Relaxed structures from a DFT study of a Ge dangling bond (backed by three Ge) near the interface of HfO2 on Ge(001)

They can include metastable forms and reference structures, such as a clean host or a free molecule. Learned potentials proposed many of the starting structures, and made any amorphous part.

A reaction's end (FGe88H5Hf37O86), relaxed in r2SCAN:
217
Lattice="11.3521 0 0 0 11.3521 0 -0.0988 -0.4446 27.7928" pbc="T T T"
Ge 11.088 8.86 0.395
Ge 0.495 2.466 0.452
Ge 8.214 5.56 0.513
Ge 5.903 7.986 0.484
Ge 2.743 0.023 0.62
Ge 3.386 5.104 0.641
Ge 8.754 0.037 0.666
Ge 5.295 3.342 0.868
Ge 9.877 7.071 1.655
Ge 7.132 9.815 1.721
Ge 4.306 1.365 1.92
Ge 1.556 4.122 1.916
Ge 10.148 1.46 2.011
Ge 4.274 6.964 1.974
Ge 1.336 9.912 1.96
Ge 7.104 4.221 2.193
Ge 0.006 5.638 3.132
Ge 8.545 8.448 3.244
Ge 5.737 11.23 3.226
Ge 2.807 8.444 3.283
Ge 2.889 2.728 3.424
Ge 8.611 2.77 3.412
Ge 0.052 -0.039 3.476
Ge 5.699 5.687 3.528
Ge 7.141 1.282 4.712
Ge 10.01 4.271 4.74
Ge 1.404 6.992 4.675
Ge 4.28 9.869 4.7
Ge 4.279 4.174 4.824
Ge 7.159 7.124 4.813
Ge 9.927 9.844 4.752
Ge 1.485 1.359 4.871
Ge 2.821 5.605 6.149
Ge 0.012 8.412 6.127
Ge 2.909 -0.087 6.211
Ge 8.524 -0.093 6.174
Ge 5.734 2.728 6.15
Ge 0.043 2.823 6.201
Ge 8.565 5.66 6.182
Ge 5.692 8.498 6.193
Ge 4.331 1.349 7.62
Ge 9.937 1.362 7.567
Ge 1.456 4.227 7.634
Ge 7.13 4.186 7.553
Ge 4.243 7.03 7.555
Ge 9.972 7.051 7.627
Ge 1.432 9.826 7.555
Ge 7.12 9.889 7.631
Ge 0.006 -0.093 8.954
Ge 2.894 2.787 9.011
Ge 8.541 2.797 8.994
Ge 0.021 5.628 9.042
Ge 5.667 5.594 8.954
Ge 2.819 8.414 8.995
Ge 8.556 8.484 9.044
Ge 5.728 -0.06 9.057
Ge 1.423 1.335 10.333
Ge 7.154 1.385 10.445
Ge 9.974 4.183 10.433
Ge 7.09 7.019 10.353
Ge 4.25 9.834 10.37
Ge 4.28 4.221 10.468
Ge 1.391 7.059 10.488
Ge 9.981 9.905 10.503
Ge 2.814 -0.088 11.726
Ge 0.043 2.703 11.807
Ge 8.535 5.655 11.773
Ge 5.646 8.397 11.766
Ge 8.616 0.048 11.911
Ge 5.717 2.771 11.857
Ge 2.758 5.585 11.876
Ge 0.022 8.487 11.992
Ge 4.16 1.352 13.134
Ge 7.071 9.928 13.078
Ge 7.299 4.097 13.206
Ge 4.196 6.995 13.233
Ge 1.332 4.152 13.289
Ge 9.909 7.004 13.347
Ge 10.087 1.386 13.448
Ge 1.5 9.969 13.351
Ge 5.875 5.658 14.315
Ge 5.507 -0.163 14.432
Ge 10.849 5.12 14.55
Ge 8.198 8.357 14.532
Ge 2.676 2.588 14.628
Ge 3.191 8.754 14.618
Ge 9.163 3.313 14.676
O 6.757 7.242 14.713
Ge 0.337 0.162 14.942
O 4.41 9.995 15.241
H 6.302 0.533 15.552
O 1.58 1.403 15.577
O 3.821 3.16 15.765
O 5.795 5.266 16.039
H -0.049 5.406 15.969
O 2.554 8.509 16.209
O 8.041 8.808 16.244
O 2.957 5.731 16.266
O 8.806 3.022 16.398
O 10.904 10.885 16.359
O 8.43 5.936 16.684
Hf 6.564 7.137 16.87
O -0.055 7.975 17.053
O 4.894 8.018 17.237
O 4.231 0.6 17.32
Hf 4.015 4.463 17.375
Hf 1.81 6.943 17.404
O 8.041 0.564 17.474
O 5.814 3.04 17.458
Hf 7.512 4.196 17.515
Hf 4.011 9.797 17.55
O 2.042 10.616 17.556
Hf 6.13 1.106 17.907
Hf 2.329 1.241 17.855
O 2.247 3.301 17.867
O 0.245 5.687 17.9
O 6.078 10.294 17.966
Hf 0.206 9.763 18.059
Hf 8.124 9.891 18.091
Hf 9.805 6.795 18.202
O 5.861 5.62 18.377
Hf 9.671 1.636 18.507
O 7.603 7.735 18.519
O 0.426 1.248 18.634
O 2.816 5.658 18.782
O 10.467 3.557 18.93
O 1.846 8.34 18.9
O 9.818 8.714 18.924
O 9.791 10.987 18.882
O 8.028 2.769 19.032
O 8.338 5.281 19.002
Hf 0.979 4.24 19.142
O 3.964 9.886 19.578
O 5.711 0.915 19.819
O 2.794 1.079 19.826
O 4.192 3.713 19.78
Hf 6.797 6.455 19.944
O 10.218 6.266 20.123
O 7.663 10.145 20.056
O 0.568 10.26 20.058
Hf 9.14 4.08 20.495
O 5.918 8.15 20.516
O 10.045 1.61 20.665
O 1.212 2.91 20.741
Hf 2.37 9.105 20.748
Hf 5.71 10.224 20.657
Hf 0.845 0.892 20.784
Hf 4.397 2.065 20.833
Hf 3.414 5.424 20.752
O 1.3 5.434 20.876
Hf 9.512 10.202 20.89
O 3.315 7.345 21.285
O 7.847 5.446 21.364
O 5.361 5.771 21.451
O 10.509 4.399 21.945
Hf 10.939 6.653 21.937
O 9.427 8.455 21.887
O 8.129 3.055 22.091
O 0.824 8.332 22.101
O 4.088 9.518 22.06
O 1.925 10.856 22.051
O 8.279 0.05 22.242
O 5.386 0.281 22.226
O 10.778 -0.215 22.281
O 3.216 1.742 22.448
O 5.364 3.107 22.367
O 3.085 4.355 22.433
Hf 5.102 7.735 22.395
Hf 1.048 3.947 22.515
Hf 9.505 1.695 22.738
O 6.676 9.215 22.697
Hf 6.715 4.502 22.751
O 0.263 2.061 23.161
Hf 3.588 -0.146 23.309
O 6.753 6.69 23.383
Hf 0.539 9.846 23.44
O 0.843 5.81 23.464
O 9.581 6.412 23.461
Hf 6.786 -0.217 23.741
Hf 8.35 8.122 23.666
Hf 3.893 3.144 23.879
O 4.572 7.479 24.336
O 10.26 9.046 24.431
O 2.347 9.847 24.352
O 8.796 0.833 24.542
O 9.496 3.215 24.517
O 4.948 4.755 24.507
O 6.39 1.677 24.603
O 1.879 3.661 24.556
O 4.952 10.399 24.625
O 7.361 4.444 24.73
O 2.935 1.267 24.825
O 7.861 9.751 24.916
O 0.064 -0.039 25.019
Hf 1.025 1.766 25.068
Hf 9.376 5.247 25.105
Hf 6.066 6.287 25.282
Hf 1.512 5.725 25.381
O 8.098 6.884 25.491
Hf 7.907 2.453 25.595
Hf 3.666 8.875 25.564
Hf 9.571 10.605 25.569
O 2.177 7.521 25.753
H 4.097 2.487 26.114
O 11.065 5.646 26.094
H 4.059 3.234 26.21
O -0.012 2.53 26.636
O 5.247 7.797 26.639
O 2.811 4.948 26.807
O 8.644 4.146 26.946
H 0.307 8.044 26.872
O 8.432 0.55 26.98
F 6.265 2.565 27.168
O 3.452 9.909 27.284
O 1.568 0.782 27.607
O 6.67 6.028 27.647
O 9.847 9.778 27.568

A reaction's end (FGe88H5Hf37O86), relaxed in r2SCAN:
217
Lattice="11.3521 0 0 0 11.3521 0 -0.0988 -0.4446 27.7928" pbc="T T T"
Ge 0.264 2.418 0.531
Ge 8.19 5.561 0.498
Ge 5.852 7.944 0.495
Ge 11.165 8.673 0.507
Ge 2.642 0.097 0.585
Ge 5.017 3.304 0.676
Ge 3.222 5.046 0.71
Ge 8.857 11.124 0.669
Ge 9.817 7.011 1.737
Ge 7.073 9.756 1.73
Ge 4.175 1.404 1.936
Ge 1.383 4.096 1.962
Ge 6.917 4.122 1.968
Ge 4.189 6.914 1.969
Ge 1.307 9.923 1.979
Ge 10.031 1.321 2.087
Ge 11.245 5.592 3.211
Ge 5.652 11.234 3.187
Ge 8.444 2.745 3.316
Ge 2.778 8.442 3.279
Ge 8.468 8.405 3.279
Ge 2.738 2.682 3.454
Ge 5.646 5.603 3.454
Ge 0.005 11.253 3.539
Ge 7.055 1.264 4.693
Ge 9.867 4.194 4.724
Ge 1.347 6.981 4.666
Ge 4.234 9.851 4.694
Ge 4.194 4.146 4.787
Ge 7.065 7.044 4.793
Ge 9.855 9.793 4.78
Ge 1.395 1.319 4.929
Ge 5.644 2.7 6.132
Ge 2.762 5.586 6.133
Ge 11.304 8.369 6.141
Ge 11.279 2.784 6.206
Ge 8.476 5.608 6.181
Ge 5.631 8.455 6.173
Ge 2.852 11.225 6.223
Ge 8.45 11.241 6.161
Ge 4.267 1.315 7.618
Ge 9.857 1.323 7.584
Ge 7.049 4.143 7.553
Ge 1.382 4.197 7.601
Ge 4.179 7.005 7.551
Ge 9.907 6.995 7.617
Ge 1.374 9.785 7.563
Ge 7.058 9.851 7.607
Ge 5.603 5.565 8.946
Ge 5.669 -0.101 9.04
Ge 11.303 -0.127 8.956
Ge 2.822 2.759 8.988
Ge 8.471 2.767 9.004
Ge -0.03 5.587 9.032
Ge 2.764 8.383 9.006
Ge 8.502 8.451 9.018
Ge 1.377 1.301 10.331
Ge 7.041 6.99 10.33
Ge 7.088 1.34 10.431
Ge 9.936 4.147 10.433
Ge 4.21 4.19 10.447
Ge 4.2 9.808 10.377
Ge 1.339 7.013 10.483
Ge 9.929 9.858 10.488
Ge 2.778 -0.102 11.743
Ge 8.505 5.647 11.747
Ge 0.008 2.66 11.816
Ge 5.657 2.743 11.826
Ge 5.603 8.36 11.755
Ge 8.559 0.005 11.882
Ge 2.716 5.552 11.879
Ge -0.022 8.444 11.977
Ge 7.261 4.07 13.134
Ge 7.029 9.886 13.06
Ge 4.136 1.344 13.162
Ge 4.171 6.955 13.233
Ge 1.301 4.121 13.305
Ge 9.873 6.976 13.35
Ge 1.464 9.912 13.332
Ge 10.026 1.323 13.42
Ge 5.872 5.616 14.295
Ge 5.492 -0.193 14.425
Ge 10.791 5.072 14.541
Ge 8.168 8.34 14.531
Ge 9.1 3.267 14.605
Ge 3.167 8.719 14.617
Ge 2.605 2.527 14.674
O 6.745 7.196 14.695
Ge 0.257 0.069 14.899
O 4.369 9.983 15.225
O 1.468 1.327 15.527
H 6.304 0.467 15.554
O 5.819 5.173 16.012
H 11.24 5.325 15.967
O 3.531 2.836 16.105
O 2.568 8.445 16.22
O 7.97 8.79 16.241
O 8.694 2.984 16.313
O 2.98 5.615 16.33
O 10.875 10.764 16.324
O 8.44 5.902 16.66
Hf 6.556 7.089 16.846
O -0.009 7.879 16.997
O 4.936 8.041 17.184
O 4.311 0.52 17.323
Hf 1.81 6.879 17.41
O 8.065 0.475 17.48
O 5.755 3.003 17.498
Hf 7.47 4.151 17.462
Hf 3.97 4.394 17.52
Hf 3.997 9.789 17.538
O 2.06 10.635 17.53
Hf 2.413 1.295 17.716
O 0.24 5.616 17.909
Hf 6.191 1.083 17.955
Hf 0.228 9.681 18.017
O 2.2 3.318 18.102
Hf 8.156 9.797 18.141
Hf 9.803 6.685 18.181
O 6.092 10.256 18.193
O 5.81 5.596 18.352
Hf 9.712 1.53 18.509
O 7.585 7.68 18.513
O 0.483 1.211 18.568
O 9.839 8.592 18.812
O 9.851 10.873 18.821
O 2.8 5.664 18.872
O 1.846 8.313 18.87
O 8.004 2.679 18.975
O 10.427 3.456 18.972
O 8.297 5.219 18.959
Hf 0.879 4.24 19.273
O 3.943 9.873 19.549
O 2.874 1.12 19.752
O 5.73 0.957 19.853
O 4.238 3.743 19.895
Hf 6.756 6.414 19.919
O 0.566 10.205 20.041
O 7.749 10.18 20.12
O 10.213 6.104 20.16
Hf 9.035 3.99 20.471
O 5.955 8.149 20.493
Hf 5.74 10.232 20.549
O 10.056 1.346 20.601
Hf 0.975 0.849 20.654
Hf 2.408 9.1 20.712
O 1.224 2.862 20.83
Hf 3.373 5.419 20.832
Hf 4.42 2.071 20.913
Hf 9.593 10.397 20.933
O 1.225 5.42 20.979
O 7.829 5.415 21.313
O 3.332 7.353 21.297
O 5.337 5.764 21.462
O 10.418 3.889 21.942
Hf 10.976 6.742 21.905
O 9.546 8.561 21.85
O 4.183 9.561 22.009
O 2.03 10.837 21.953
O 8.031 2.997 22.072
O 0.916 8.307 22.074
O 5.448 0.334 22.222
O 10.913 -0.159 22.355
O 8.37 0.154 22.352
Hf 5.129 7.758 22.365
O 3.192 1.748 22.482
O 3.007 4.405 22.544
O 5.322 3.117 22.578
Hf 0.976 3.877 22.624
O 6.74 9.249 22.671
Hf 9.634 1.831 22.802
Hf 6.755 4.5 22.755
Hf 3.669 -0.117 23.273
O 9.527 6.392 23.297
O 6.752 6.752 23.306
O 0.337 2.03 23.417
Hf 0.649 9.843 23.399
O 0.666 5.738 23.473
Hf 8.393 8.135 23.574
Hf 6.852 -0.304 23.686
Hf 3.801 3.255 23.99
O 2.487 9.843 24.244
O 4.611 7.536 24.308
O 10.432 8.931 24.367
O 9.494 3.352 24.503
O 9.364 0.868 24.634
O 5.037 10.49 24.629
O 1.799 3.682 24.692
O 7.319 4.682 24.658
O 4.802 4.767 24.825
O 8.047 9.802 24.808
O 3.069 1.399 24.926
O 0.364 -0.208 25.122
O 6.893 1.461 25.069
Hf 9.33 5.359 25.051
Hf 1.109 1.682 25.253
Hf 6.087 6.337 25.257
Hf 1.447 5.751 25.405
O 8.127 7.038 25.415
Hf 3.676 8.882 25.566
Hf 9.813 10.457 25.552
H 6.145 1.425 25.679
O 2.202 7.544 25.687
Hf 8.701 2.253 26.044
O 11.005 5.766 26.083
O 10.867 2.264 26.681
O 5.223 7.846 26.656
O 8.727 0.228 26.948
O 8.773 4.318 26.886
O 2.494 4.958 26.942
H 5.165 2.527 26.996
H 0.501 7.825 27.067
O 3.312 10.021 27.192
O 1.496 0.951 27.565
O 6.704 6.084 27.579
O 9.95 9.525 27.585
F 7.598 2.238 27.746

A reaction's end (FGe88H5Hf37O86), relaxed in r2SCAN:
217
Lattice="11.3521 0 0 0 11.3521 0 -0.0988 -0.4446 27.7928" pbc="T T T"
Ge 11.093 8.871 0.39
Ge 0.461 2.506 0.482
Ge 8.218 5.578 0.508
Ge 5.903 8.004 0.48
Ge 2.721 0.054 0.592
Ge 8.764 0.044 0.668
Ge 3.367 5.098 0.655
Ge 5.266 3.351 0.792
Ge 9.884 7.08 1.651
Ge 7.138 9.823 1.72
Ge 4.301 1.379 1.893
Ge 1.331 9.933 1.95
Ge 10.143 1.458 2.031
Ge 1.554 4.13 1.953
Ge 4.274 6.964 1.966
Ge 7.081 4.209 2.143
Ge 0 5.649 3.142
Ge 8.543 8.448 3.241
Ge 5.731 11.241 3.208
Ge 2.808 8.456 3.267
Ge 2.889 2.714 3.429
Ge 8.592 2.78 3.397
Ge 0.05 -0.042 3.485
Ge 5.698 5.674 3.507
Ge 7.134 1.287 4.702
Ge 9.996 4.272 4.732
Ge 1.405 7.006 4.67
Ge 4.279 9.875 4.687
Ge 4.28 4.172 4.818
Ge 7.156 7.111 4.798
Ge 9.922 9.84 4.754
Ge 1.483 1.353 4.877
Ge 5.731 2.726 6.149
Ge 2.821 5.609 6.14
Ge 0.01 8.412 6.13
Ge 2.905 -0.095 6.21
Ge 8.518 -0.09 6.166
Ge 0.031 2.819 6.191
Ge 8.558 5.655 6.179
Ge 5.688 8.491 6.174
Ge 4.325 1.342 7.613
Ge 9.934 1.358 7.568
Ge 1.452 4.221 7.617
Ge 7.13 4.181 7.554
Ge 4.241 7.032 7.552
Ge 9.97 7.042 7.622
Ge 1.431 9.819 7.561
Ge 7.114 9.883 7.613
Ge 5.663 5.59 8.949
Ge 0.004 -0.099 8.957
Ge 5.718 -0.074 9.043
Ge 2.885 2.779 8.999
Ge 8.54 2.792 9
Ge 0.024 5.615 9.03
Ge 2.817 8.41 9.005
Ge 8.551 8.48 9.026
Ge 1.428 1.326 10.338
Ge 7.089 7.018 10.339
Ge 7.139 1.368 10.427
Ge 9.989 4.175 10.435
Ge 4.248 9.834 10.382
Ge 4.267 4.213 10.454
Ge 1.386 7.039 10.484
Ge 9.973 9.889 10.493
Ge 2.818 -0.085 11.753
Ge 0.05 2.683 11.82
Ge 5.704 2.76 11.834
Ge 8.549 5.668 11.751
Ge 5.643 8.382 11.764
Ge 8.594 0.029 11.89
Ge 2.757 5.572 11.88
Ge 0.015 8.465 11.98
Ge 7.305 4.09 13.139
Ge 7.064 9.909 13.075
Ge 4.172 1.362 13.17
Ge 4.204 6.974 13.238
Ge 1.337 4.143 13.31
Ge 1.495 9.928 13.34
Ge 10.06 1.348 13.423
Ge 9.908 6.997 13.359
Ge 5.903 5.628 14.294
Ge 5.509 -0.186 14.442
Ge 8.193 8.352 14.545
Ge 9.133 3.289 14.619
Ge 10.828 5.093 14.552
Ge 3.186 8.724 14.631
Ge 2.627 2.539 14.678
O 6.765 7.213 14.694
Ge 0.271 0.077 14.905
O 4.38 9.993 15.234
O 1.485 1.337 15.525
H 6.316 0.471 15.577
O 5.834 5.184 16.007
H 11.275 5.348 15.979
O 3.548 2.858 16.103
O 2.562 8.454 16.225
O 8.707 2.997 16.319
O 2.973 5.632 16.35
O 7.979 8.798 16.251
O 10.871 10.782 16.324
O 8.442 5.916 16.668
Hf 6.55 7.098 16.849
O -0.026 7.904 17.014
O 4.928 8.05 17.179
O 4.283 0.527 17.328
Hf 1.795 6.895 17.425
O 8.043 0.485 17.483
O 5.757 3.012 17.493
Hf 7.468 4.16 17.468
Hf 3.953 4.393 17.537
O 2.042 10.631 17.538
Hf 3.984 9.793 17.562
Hf 2.381 1.292 17.724
Hf 6.167 1.087 17.948
O 0.221 5.636 17.919
Hf 0.208 9.699 18.039
O 2.159 3.318 18.08
Hf 8.132 9.807 18.148
Hf 9.79 6.706 18.194
O 6.065 10.261 18.184
O 5.8 5.604 18.353
Hf 9.691 1.543 18.512
O 7.566 7.692 18.519
O 0.454 1.193 18.571
O 9.82 8.606 18.842
O 9.818 10.885 18.835
O 2.766 5.665 18.882
O 1.823 8.317 18.897
O 7.999 2.701 18.976
O 10.422 3.468 18.968
O 8.285 5.24 18.968
Hf 0.871 4.256 19.279
O 3.91 9.87 19.575
O 2.835 1.106 19.749
O 5.717 0.955 19.845
O 4.203 3.742 19.833
Hf 6.741 6.423 19.924
O 0.536 10.203 20.067
O 7.713 10.154 20.121
O 10.196 6.124 20.178
Hf 9.038 4.018 20.472
O 5.911 8.142 20.496
O 10.04 1.368 20.605
Hf 5.708 10.22 20.568
Hf 0.942 0.845 20.665
O 1.212 2.862 20.817
Hf 3.371 5.418 20.838
Hf 2.375 9.086 20.759
Hf 4.39 2.07 20.871
Hf 9.549 10.374 20.948
O 1.217 5.431 20.999
O 7.813 5.429 21.335
O 3.306 7.34 21.328
O 5.334 5.768 21.466
O 10.421 3.937 21.934
Hf 10.949 6.731 21.939
O 9.512 8.558 21.905
O 8.03 3.007 22.048
O 4.13 9.526 22.041
O 1.98 10.833 21.99
O 0.863 8.317 22.148
O 5.4 0.291 22.195
O 8.336 0.12 22.32
O 10.864 -0.137 22.37
O 5.314 3.14 22.439
Hf 5.132 7.747 22.396
O 3.193 1.735 22.467
O 3.025 4.368 22.514
Hf 0.998 3.881 22.615
O 6.722 9.196 22.699
Hf 9.615 1.838 22.767
Hf 6.73 4.488 22.754
Hf 3.623 -0.137 23.287
O 0.305 2.061 23.399
O 9.524 6.418 23.371
O 6.744 6.681 23.378
O 0.645 5.718 23.511
Hf 0.556 9.876 23.464
Hf 8.361 8.179 23.645
Hf 6.803 -0.198 23.699
Hf 3.863 3.173 23.954
O 4.57 7.468 24.325
O 2.386 9.898 24.33
O 10.288 9.066 24.446
O 9.47 3.355 24.459
O 9.068 0.962 24.602
O 6.555 1.648 24.59
O 4.97 10.387 24.598
O 1.878 3.682 24.651
O 7.338 4.502 24.734
O 4.872 4.725 24.723
O 3.1 1.38 24.912
O 7.915 9.845 24.89
O 0.199 -0.098 25.128
Hf 9.364 5.337 25.083
Hf 1.131 1.727 25.229
Hf 6.057 6.293 25.286
Hf 1.453 5.725 25.416
O 8.103 6.957 25.469
Hf 3.662 8.873 25.533
Hf 8.007 2.484 25.603
Hf 9.637 10.655 25.578
O 2.154 7.53 25.661
O 11.01 5.729 26.146
O 5.232 7.819 26.64
O -0.07 2.548 26.662
O 8.643 4.168 26.936
O 2.667 4.983 26.881
H 0.321 8.074 26.868
O 8.46 0.588 26.997
F 6.112 2.649 27.031
H 5.451 -0.309 27.076
H 6.081 0.068 27.205
O 3.379 9.919 27.24
O 1.582 0.867 27.584
O 6.691 6.066 27.635
O 9.859 9.796 27.577

A reaction's end (FGe88H3Hf37O86), relaxed in r2SCAN:
215
Lattice="11.3521 0 0 0 11.3521 0 -0.0988 -0.4446 27.7928" pbc="T T T"
Ge 11.078 8.87 0.383
Ge 0.458 2.494 0.479
Ge 8.212 5.569 0.506
Ge 5.894 7.992 0.484
Ge 2.728 0.05 0.589
Ge 8.733 0.044 0.656
Ge 3.361 5.086 0.653
Ge 5.26 3.338 0.791
Ge 9.877 7.074 1.645
Ge 7.12 9.817 1.719
Ge 4.297 1.371 1.899
Ge 1.327 9.928 1.938
Ge 10.128 1.447 2.02
Ge 1.546 4.12 1.951
Ge 4.264 6.953 1.966
Ge 7.075 4.2 2.14
Ge -0.006 5.643 3.139
Ge 8.537 8.444 3.236
Ge 5.723 11.233 3.215
Ge 2.798 8.45 3.262
Ge 2.882 2.71 3.43
Ge 8.587 2.773 3.393
Ge 0.042 -0.049 3.475
Ge 5.691 5.665 3.504
Ge 7.13 1.282 4.702
Ge 9.989 4.266 4.729
Ge 1.399 7 4.667
Ge 9.917 9.835 4.75
Ge 4.269 9.866 4.687
Ge 4.275 4.166 4.819
Ge 7.148 7.105 4.794
Ge 1.473 1.344 4.871
Ge 5.727 2.721 6.149
Ge 2.815 5.604 6.138
Ge 0.004 8.406 6.127
Ge 8.515 -0.095 6.164
Ge 0.026 2.814 6.188
Ge 8.553 5.652 6.176
Ge 5.681 8.484 6.172
Ge 2.897 11.251 6.208
Ge 4.319 1.336 7.611
Ge 9.93 1.353 7.566
Ge 1.447 4.216 7.614
Ge 7.125 4.177 7.553
Ge 4.236 7.027 7.552
Ge 9.965 7.038 7.62
Ge 1.424 9.814 7.559
Ge 7.109 9.877 7.61
Ge 5.658 5.585 8.948
Ge 0 -0.103 8.957
Ge 5.713 -0.08 9.04
Ge 2.88 2.775 8.998
Ge 8.536 2.788 8.998
Ge 0.019 5.611 9.028
Ge 2.812 8.405 9.003
Ge 8.546 8.476 9.025
Ge 1.424 1.321 10.337
Ge 7.085 7.014 10.338
Ge 7.135 1.363 10.425
Ge 9.985 4.17 10.434
Ge 4.243 9.83 10.381
Ge 4.262 4.208 10.453
Ge 1.382 7.035 10.483
Ge 9.969 9.885 10.492
Ge 8.545 5.664 11.75
Ge 2.815 -0.089 11.752
Ge 0.047 2.679 11.819
Ge 5.7 2.756 11.832
Ge 5.639 8.378 11.763
Ge 8.591 0.025 11.889
Ge 2.753 5.568 11.879
Ge 0.012 8.462 11.979
Ge 7.3 4.087 13.137
Ge 7.06 9.905 13.073
Ge 4.169 1.358 13.169
Ge 4.201 6.971 13.237
Ge 1.334 4.139 13.31
Ge 1.492 9.925 13.34
Ge 10.058 1.344 13.423
Ge 9.905 6.993 13.358
Ge 5.899 5.625 14.294
Ge 5.507 -0.189 14.441
Ge 8.191 8.349 14.543
Ge 9.129 3.286 14.616
Ge 10.824 5.09 14.551
Ge 3.185 8.723 14.632
Ge 2.625 2.537 14.678
O 6.763 7.21 14.693
Ge 0.27 0.075 14.907
O 4.381 9.99 15.234
O 1.484 1.335 15.527
H 6.316 0.469 15.573
O 5.832 5.182 16.006
H 11.27 5.344 15.979
O 3.552 2.858 16.099
O 2.563 8.452 16.225
O 7.98 8.796 16.248
O 8.704 2.996 16.315
O 2.973 5.63 16.349
O 10.872 10.779 16.326
O 8.443 5.915 16.667
Hf 6.55 7.095 16.849
O -0.023 7.903 17.016
O 4.927 8.045 17.183
O 4.283 0.525 17.33
Hf 1.799 6.894 17.426
O 8.046 0.485 17.485
O 5.759 3.009 17.493
Hf 7.47 4.158 17.469
Hf 3.955 4.39 17.535
O 2.044 10.628 17.539
Hf 3.987 9.79 17.566
Hf 2.382 1.288 17.728
Hf 6.169 1.084 17.949
O 0.224 5.634 17.916
Hf 0.212 9.698 18.042
O 2.161 3.315 18.077
Hf 8.134 9.806 18.146
Hf 9.793 6.704 18.193
O 6.068 10.259 18.178
O 5.804 5.601 18.352
Hf 9.694 1.54 18.517
O 7.567 7.691 18.516
O 0.456 1.189 18.574
O 9.822 8.604 18.844
O 9.82 10.882 18.839
O 2.769 5.662 18.881
O 1.828 8.316 18.898
O 8.003 2.701 18.977
O 10.427 3.467 18.967
O 8.289 5.24 18.966
Hf 0.876 4.255 19.277
O 3.914 9.87 19.58
O 5.721 0.951 19.846
O 2.836 1.103 19.752
O 4.204 3.738 19.832
Hf 6.744 6.423 19.923
O 7.714 10.146 20.118
O 0.54 10.201 20.069
O 10.201 6.12 20.176
Hf 9.045 4.021 20.471
O 5.91 8.139 20.495
O 10.045 1.37 20.608
Hf 5.713 10.217 20.575
Hf 0.942 0.843 20.671
O 1.213 2.862 20.817
Hf 3.374 5.414 20.838
Hf 2.377 9.085 20.763
Hf 4.393 2.067 20.872
Hf 9.55 10.364 20.948
O 1.221 5.429 20.998
O 7.818 5.431 21.333
O 3.307 7.337 21.33
O 5.337 5.765 21.463
O 10.423 3.947 21.939
Hf 10.952 6.725 21.941
O 9.509 8.547 21.904
O 8.034 3.006 22.043
O 4.129 9.523 22.048
O 1.98 10.831 21.998
O 5.403 0.289 22.197
O 0.861 8.317 22.151
O 8.333 0.115 22.307
O 10.861 -0.145 22.372
O 5.315 3.142 22.437
Hf 5.132 7.745 22.396
O 3.196 1.731 22.468
O 3.028 4.365 22.514
Hf 1.001 3.881 22.614
Hf 6.733 4.487 22.747
O 6.721 9.196 22.694
Hf 9.61 1.832 22.765
Hf 3.627 -0.137 23.292
O 0.302 2.057 23.394
O 9.528 6.408 23.375
O 6.743 6.676 23.377
O 0.657 5.722 23.508
Hf 0.559 9.875 23.469
Hf 8.359 8.168 23.642
Hf 6.809 -0.199 23.7
Hf 3.865 3.169 23.957
O 4.576 7.474 24.327
O 2.387 9.905 24.343
O 10.287 9.062 24.445
O 9.46 3.334 24.463
O 9.025 0.942 24.588
O 6.526 1.653 24.579
O 1.876 3.68 24.648
O 4.978 10.393 24.605
O 7.33 4.493 24.728
O 4.862 4.724 24.736
O 3.097 1.38 24.913
O 7.909 9.827 24.886
O 0.183 -0.093 25.127
Hf 9.36 5.323 25.084
Hf 1.128 1.727 25.225
Hf 6.054 6.288 25.286
Hf 1.457 5.73 25.414
O 8.103 6.943 25.47
Hf 3.675 8.882 25.541
Hf 7.98 2.472 25.598
Hf 9.626 10.646 25.574
O 2.164 7.533 25.669
O 11.011 5.721 26.139
O 5.23 7.808 26.643
O -0.072 2.542 26.661
O 8.63 4.157 26.933
O 2.66 4.973 26.88
H 0.296 8.075 26.855
O 8.421 0.576 26.983
F 6.098 2.605 27.031
O 3.415 9.921 27.254
O 1.583 0.859 27.58
O 6.685 6.057 27.637
O 9.838 9.794 27.574
